Calculated properties

Task: estimate the r2SCAN result for SnZn2SeS2 (C2/m).
Answer: electron effective mass m* 0.81 mₑ

Task: estimate the r2SCAN result for MgPb5Se2Te4 (P3m1) (remark: doubtful).
Answer: electron effective mass m* 0.73 mₑ

Q: What does PBEsol give for Cd3Zn4S5Se2 (R3m) (at the lattice parameters of Mg3Zn4S5Se2)?
A: The electron effective mass m* is 0.13 mₑ.

Task: estimate the r2SCAN result for InAlPAs (P3m1) (uniaxial ε_[1-100] = +3%, ε⊥ = 0).
Answer: electron effective mass m* 0.12 mₑ

Q: What does PBEsol give for InS (Pnnm) (ε_[100] = -3%, uniaxial) (remark: doubtful: it relaxed to a cell whose proportions differ from the given one's by over 8%)?
A: The electron effective mass m* is 0.22 mₑ.
As measured, unstrained InS (orthorhombic, Pnnm) has an electron mass of 0.4 m_e.

Task: estimate the rev-vdW-DF2 result for alpha-KrF2 (I4/mmm) (at 0.5 GPa).
Answer: electron effective mass m* 1.03 mₑ

Task: estimate the r2SCAN+D3(BJ) result for Ga2SeS (R3m) (-1% biaxial strain in the (0001) plane).
Answer: electron effective mass m* 0.40 mₑ

Q: What does r2SCAN+D3(BJ) give for C9H6FNO3Te (P-1) (remark: doubtful: two programs disagree under rVV10)?
A: The electron effective mass m* is 3.10 mₑ.

Q: What does HSE06+D3 give for RuO4 (C2/c) (pressurized to 2 GPa)?
A: The electron effective mass m* is 2.22 mₑ.

Task: estimate the rVV10 result for TiCl2 (Fmm2) (+1% (010) biaxial strain, out-of-plane dimension fixed) (remark: doubtful).
Answer: electron effective mass m* 1.30 mₑ

Task: estimate the r2SCAN+rVV10 result for Cs2H2Te (C2/c).
Answer: electron effective mass m* 0.56 mₑ

Q: What does vdW-DF give for Zn7Se6Te (R3m)?
A: The electron effective mass m* is 0.10 mₑ.

Task: estimate the TPSS result for YLu2TaO7 (Cmcm) (remark: doubtful).
Answer: electron effective mass m* 1.13 mₑ

Q: What does PBEsol give for HfSn3O8 (P2) (at 12 GPa)?
A: The electron effective mass m* is 0.30 mₑ.

Q: What does HSE06 give for GeTiO3 (P4mm) (pressurized to 8 GPa)?
A: The electron effective mass m* is 0.36 mₑ.

Task: estimate the PBEsol result for Mg2Zn4Se5Te (Cm) (biaxially strained by +1% in the (100) plane).
Answer: electron effective mass m* 0.11 mₑ

Task: estimate the PBEsol result for ZnTe (P6_422) (biaxially strained by -1% in the (10-10) plane).
Answer: electron effective mass m* 0.06 mₑ
When unstrained ZnTe (F-43m) is measured, the electron mass is 0.12 m_e (weighted average over directions).

Q: What does r2SCAN+D3(BJ) give for C15H15N3O2 (P-1) (pressurized to 2 GPa)?
A: The electron effective mass m* is 2.52 mₑ.

Task: estimate the GLLB-SC result for CsBe4As3 (P4/mmm) (ε_[001] = +1.5%, uniaxial).
Answer: electron effective mass m* 0.38 mₑ

Q: What does r2SCAN+D3(BJ) give for CuAg2PCl6 (R3) (remark: doubtful)?
A: The electron effective mass m* is 0.88 mₑ.

Task: estimate the r2SCAN result for BaAl2O4 (P6_322) (ε_[0001] = +1.2%, uniaxial).
Answer: electron effective mass m* 0.46 mₑ

Q: What does GLLB-SC give for Sb2Si3S9 (P63/m) (+2% biaxial strain in the (0001) plane)?
A: The electron effective mass m* is 0.87 mₑ.

Task: estimate the r2SCAN+D3(BJ) result for C6H18N8O6Se2 (P-1).
Answer: electron effective mass m* 2.09 mₑ

Q: What does r2SCAN give for MgZn7O8 (Cm) (+0.8% biaxial strain in the (100) plane)?
A: The electron effective mass m* is 0.22 mₑ.

Task: estimate the HSE06 result for Ba3Mg4Zn2Sb6 (P31m) (ε_[11-20] = -0.8%, uniaxial).
Answer: electron effective mass m* 0.30 mₑ

Q: What does rev-vdW-DF2 give for C2H4O2SSe (Pc) (at 6 GPa)?
A: The electron effective mass m* is 0.81 mₑ.

Q: What does mTASK give for CO2 (Pnma) (remark: doubtful)?
A: The electron effective mass m* is 4.96 mₑ.

Task: estimate the PBEsol result for La2TaNbO8 (C2) (remark: doubtful).
Answer: electron effective mass m* 2.31 mₑ

Q: What does r2SCAN give for Be3Zn4S5Se2 (R3m) (+4.5% shear, axes [1-100] and [0001])?
A: The electron effective mass m* is 0.27 mₑ.

Task: estimate the r2SCAN result for SrAg2S2 (I4_1/amd) (ε_[100] = -0.75%, uniaxial) (remark: doubtful: the result may have an error that comes from the set-up or the analysis).
Answer: electron effective mass m* 0.34 mₑ

Q: What does MS2 give for 4H-SiC (+4.5% shear, axes [1-100] and [11-20])?
A: The electron effective mass m* is 0.35 mₑ.
In the lab, unstrained SiC (4H, P63mc) shows an electron mass of 0.36 m_e (300 K).

Task: estimate the LMBJ result for Sr2ZrTiN4 (P4mm) (remark: doubtful).
Answer: electron effective mass m* 0.43 mₑ